Computed values

When a gain peak (mostly the symmetric Si-H stretch of SiH3 bonded to Ge) in the infrared difference spectrum (after less before, reacting groups only, field normal to the surface, 20 cm-1 line width) of the step Si2H6(g) → SiH3* + SiH3* (at two bonded surface atoms (bare Si and bare Ge)) on otherwise H-covered Si(110) (1.3 nm² cell) is calculated with r²SCAN+rVV10 (remark: not checked against measurements; the product may have lower forms), the IR intensity gained per cell (single-line equivalent at equal height) is 43 km/mol.
We ran r²SCAN+rVV10 on a gain peak (mostly the C-H stretch of CH3 bonded to Si) in the infrared difference spectrum (after less before, reacting groups only, field normal to the surface, 20 cm-1 line width) of the step SiMe3Cl → SiMe3* + Cl* on pristine (0001) facet of alpha-Al2O3 (slab model with a cell area of 1.4 nm²) (remark: not checked against measurements; other bonds also changed, which the equation doesn't show; the product may have lower forms) and found that its IR intensity gained per cell (single-line equivalent at equal height) is 21 km/mol.
We ran r²SCAN+rVV10 on a gain peak (mostly the O-H stretch of weakly hydrogen-bonded OH bonded to Si) in the infrared difference spectrum (after less before, reacting groups only, field normal to the surface, 20 cm-1 line width) of the step O-SiMe3* + GaMe3 → O-GaMe2* + SiMe4 (earlier: SiMe3(NMe2) binds at O-H and loses NMe2 as HNMe2) on Q³ α-cristobalite SiO2(101) surface (4.9 SiOH nm⁻²) (slab model with a cell area of 1.6 nm²) (remark: not checked against measurements; the product may have lower forms) and found that its IR intensity gained per cell (single-line equivalent at equal height) is 12 km/mol.